Computed values

| Crystal | Case | Functional | Remark | Result |
|---|---|---|---|---|
| amorphous HfO2 with 6.7 OH per nm² | reaction O-H* + HfCp(NMe2)3 → O-Hf(C5H5)(NMe2)2* + HNMe2 (HfCp(NMe2)3 = (cyclopentadienyl)tris(dimethylamido)hafnium) at a full inhibitor layer of 1-octanethiol (bound by OctSH + OH* → C8H17S* + H2O; 4.2 per nm²), 1.19 nm² cell | rev-vdW-DF2//r2SCAN+rVV10 | not checked against measurements; from a constrained structure, not a true saddle; one patch of a glass that a learned potential made | apparent barrier (transition state vs. separated reactants) 12.45 eV; ETS − EIS, with the adsorbed state as initial state (IS) 13.08 eV; change in transition-state energy on inhibition, inhibited minus uninhibited, most favourable site on each surface 13.85 eV |
| amorphous MoO3 with 4.1 OH/nm² (model of the native oxide on Mo) | reaction Ru(EtCp)2 → C14H17Ru* + H* (by C-H scission, and then H2O leaves to the gas; Ru(EtCp)2 = bis(ethylcyclopentadienyl)ruthenium) at a full inhibitor layer of butanethiol (bound by BuSH + OH* → C4H9S* + H2O; 4.1 per nm²), less one molecule per cell,, supercell area of 1.46 nm² | optB88-vdW//r2SCAN+rVV10 | not checked against measurements; one patch of a glass that a learned potential made | apparent barrier (transition state vs. separated reactants) 0.67 eV; ETS − EIS, with the adsorbed state as initial state (IS) 2.05 eV; change in transition-state energy on inhibition, inhibited minus uninhibited, most favourable site on each surface 0.79 eV; reaction energy with the products still adsorbed, referenced to the separated reactants -0.27 eV; reaction energy from the separated reactants to the separated products 1.27 eV |
| TiN(100) (clean surface) | reaction [C6H6N]* + RuCpEt(CO)2 → [C6H6N]Ru(C5H5)Et(CO)* + CO (RuCpEt(CO)2 = dicarbonyl(cyclopentadienyl)(ethyl)ruthenium) at a full inhibitor layer of aniline (bound by aniline → C6H6N* + ½ H2; 4.5 per nm²), less one molecule per cell,, supercell area of 1.78 nm² | optB88-vdW//r2SCAN+rVV10 | not checked against measurements; from a constrained structure, not a true saddle | apparent barrier (transition state vs. separated reactants) 2.36 eV; ETS − EIS, with the adsorbed state as initial state (IS) 3.36 eV |
| bare (0001) face of ruthenium | reaction Ru(tmm)(CO)3 → Ru(tmm)(CO)2* + CO* (Ru(tmm)(CO)3 = tricarbonyl(trimethylenemethane)ruthenium) at a full inhibitor layer of 1,3-diisopropylimidazol-2-ylidene (bound by IiPr → C9H15N2* + ½ H2; 1.9 per nm²), supercell area of 1.57 nm² | optB88-vdW//r2SCAN+rVV10 | not checked against measurements; a higher saddle may lie on the way; a spectator ligand has slipped on or left its metal; from a constrained structure, not a true saddle; the inhibitors move aside, over an unknown barrier | apparent barrier (transition state vs. separated reactants) 1.45 eV; ETS − EIS, with the adsorbed state as initial state (IS) 2.03 eV; change in transition-state energy on inhibition, inhibited minus uninhibited, most favourable site on each surface 4.60 eV |
| OH-terminated amorphous SiO2 (4.1 OH nm⁻²) | reaction O-[C3H9Si]* + Ni(dmap)2 → O-Ni(dmap)* + [C3H9Si]dmap (Ni(dmap)2 = bis(1-dimethylamino-2-propoxo)nickel) at a full inhibitor layer of (dimethylamino)trimethylsilane (bound by SiMe3(NMe2) + H* → SiC3H9* + C2H7N; 2.8 per nm²), supercell area of 1.45 nm² | r2SCAN+rVV10 | not checked against measurements; a higher saddle may lie on the way; one patch of a glass that a learned potential made; the slab has a lower form | apparent barrier (transition state vs. separated reactants) 2.03 eV |
| amorphous Al2O3 with 7.2 OH per nm² | reaction [C8H19O3P]* + Mo(CO)6 → [C8H19O3P]Mo(CO)5* + CO at a full inhibitor layer of octylphosphonic acid (bound by OctPO3H2 → OctPO3H2*; 4.5 per nm²), 1.11 nm² cell | r2SCAN+rVV10 | not checked against measurements; from a constrained structure, not a true saddle; one patch of a glass that a learned potential made; the reference layer relaxed to a lower form; the slab has a lower form | apparent barrier (transition state vs. separated reactants) 4.40 eV; ETS − EIS, with the adsorbed state as initial state (IS) 4.92 eV |
| bare (111) face of copper | reaction [C6H5S]* + HfCl4 → Cl* + [C6H5S]HfCl3 at a full inhibitor layer of benzenethiol (bound by PhSH → C6H5S* + ½ H2; 5.4 per nm²), supercell area of 1.48 nm² | r2SCAN+rVV10 | not checked against measurements; from a constrained structure, not a true saddle; the top may be a constrained point on the way into the layer | apparent barrier (transition state vs. separated reactants) 1.12 eV |
| bare (110) face of tungsten | reaction Mo(PhEt)2 → C16H19Mo* + H* (by C-H scission; Mo(PhEt)2 = bis(ethylbenzene)molybdenum) at a full inhibitor layer of aniline (bound by aniline → C6H6N* + ½ H2; 2.7 per nm²), less one molecule per cell,, supercell area of 1.48 nm² | optB88-vdW//r2SCAN+rVV10 | not checked against measurements; a structure isn't fully relaxed | apparent barrier (transition state vs. separated reactants) -0.56 eV; change in transition-state energy on inhibition, inhibited minus uninhibited, most favourable site on each surface 2.32 eV; reaction energy with the products still adsorbed, referenced to the separated reactants -1.54 eV |
| bare (110) face of molybdenum | reaction MoO2Br2 → MoO2Br* + Br* at a full inhibitor layer of butanethiol (bound by BuSH → C4H9S* + ½ H2; 5.9 per nm²), supercell area of 1.54 nm² | optB88-vdW//r2SCAN+rVV10 | not checked against measurements; the inhibitors move aside, over an unknown barrier; the top may be a constrained point on the way into the layer | apparent barrier (transition state vs. separated reactants) 1.28 eV |